First-principles data

Fe in dilute solid solution in AlB2-type MgB2 was studied in r2SCAN, where its heat of solution of Fe on Mg's site equals 0.39 eV, its heat of solution of Fe on Mg's site at saturation equals 0.85 eV, its change of volume by one atom of Fe on Mg's site equals -4.9 Å³ and its binding energy of Fe on Mg's site with a vacancy equals -0.08 eV.